[PBEsol] tetragonal ScCoN [#123]: density = 5.53 g/cm³, states at Fermi level = 0.60 per eV per atom